At the r²SCAN level, Hf2ZrNi3PdAs4 [Cm] shows a ΔHf of -0.78 eV atom⁻¹. At the HSE level, ordered NbCoSi0.25Ge0.75 [P-43m] shows a ΔHf of -0.48 eV atom⁻¹. According to SevenNet-0 (machine-learned potential), Fe6GeGa [P-6m2] has a ΔHf of -0.18 eV atom⁻¹. At the r²SCAN level, Mg2Sc2Ag3Zn [P-4m2] shows a ΔHf of -0.29 eV atom⁻¹. According to GGA-PBEsol, YSc2Pd4Zn [R-3m] has a ΔHf of -0.79 eV atom⁻¹. According to GGA-PBEsol, TaV4S8 [C2/m] (remark: doubtful: it relaxed to a cell whose proportions differ from the given one's by over 8%) has a ΔHf of -1.03 eV atom⁻¹. According to GGA-PBEsol, NbAu4Ag [P4/mmm] has a ΔHf of -0.11 eV atom⁻¹. At the HSE level, CuRu2PtZn [C2/c] shows a ΔHf of 0.07 eV atom⁻¹. According to PET-OMAD-S+D3(BJ) (machine-learned potential), GeGaSbSe [P3m1] (remark: doubtful: it relaxed to a cell whose proportions differ from the given one's by over 8%) has a ΔHf of -0.17 eV atom⁻¹. According to HSE, Ga2AlAs3 [C2] has a ΔHf of -0.52 eV atom⁻¹. At the OFR2 level, Ca3WN3 [P6_3/m] (remark: doubtful: it includes the strain energy of another functional's geometry) shows a ΔHf of -1.00 eV atom⁻¹. According to HSE, Ta2NbW5 [I4/mmm] (remark: doubtful: it includes the strain energy of another functional's geometry) has a ΔHf of -0.09 eV atom⁻¹. At the MS-PBEl level, NiO2F [C222_1] (remark: doubtful: it includes the strain energy of another functional's geometry) shows a ΔHf of -0.59 eV atom⁻¹. According to PBEsol+D3(BJ), BiSb3S6 [P2_1/m] (remark: doubtful: it includes the strain energy of another functional's geometry) has a ΔHf of -0.39 eV atom⁻¹. According to r2SCAN+D3(BJ), a 2D sheet of ordered Zr0.5Ti0.5SSe [P2/m] (1 layer thick) has a ΔHf of -1.46 eV atom⁻¹. According to vdW-DF2, TaRhP [Pnma] (remark: doubtful: it includes the strain energy of another functional's geometry) has a ΔHf of -0.40 eV atom⁻¹. According to HSE, Y3GaS6 [Cmc21] has a ΔHf of -1.95 eV atom⁻¹. At the r²SCAN level, Ni9Si2Sb [P4/mmm] shows a ΔHf of -0.31 eV atom⁻¹. According to GGA-PBEsol, YbPd3Pt2 [Cmmm] (remark: doubtful: two programs disagree under PBEsol) has a ΔHf of -0.52 eV atom⁻¹. According to PET-MAD-S 1.6 (machine-learned potential), CdSnS2 [P6_3mc] has a ΔHf of -0.54 eV atom⁻¹. According to PET-OMAD-S (machine-learned potential), Ta9Nb2 [C2/m] has a ΔHf of 0.00 eV atom⁻¹. At the r²SCAN level, LaYCu4Si4 [Cmmm] shows a ΔHf of -0.62 eV atom⁻¹. At the r²SCAN level, RbKAuBr4 [Pmmm] shows a ΔHf of -1.34 eV atom⁻¹. At the r²SCAN level, Pt2Ni5 [C2/m] shows a ΔHf of -0.08 eV atom⁻¹.